Computed values

compound & system & method & remark & In 3d core-level shift (CLS) from the mean In binding energy in the pristine film [eV] \\
\hline
amorphous InGaZnO4 & In atom (neighbours O at 2.10, 2.11, 2.13 and 2.33 Å; H at 1.81 Å; nearest metal Ga at 2.91 Å; 1.81 Å from the defect) at interstitial H (charge -1; as H on metal; nearest metals In at 1.8 Å, In at 2.0 Å, Ga at 3.0 Å, Ga at 3.0 Å and In at 3.1 Å) & r2SCAN ΔSCF & not checked against measurements; a learned potential made the glass; usually not the lowest form at this charge; includes a lasting rearrangement of the glass; without the cell's charged background, about 0.2 eV higher per unit of positive charge & 0.13 \\